First-principles data

r2SCAN+rVV10 gives the Rb3SbTe4 (010) surface (space group Pnma, #62) an ionization energy of 4.20 eV.

r2SCAN+rVV10 predicts that LiGaTe2 (space group P3m1, #156) has a total magnetic moment per atom of 0.00 μ_B/atom.

r2SCAN gives the NiGa2 (321) surface (space group Im-3m, #229) (no spin) a specific surface energy of 1.20 J/m^2.

HSEsol predicts that Ga16Al15Si2As31 (space group R3m) has a calculated E_gap of 0.43 eV.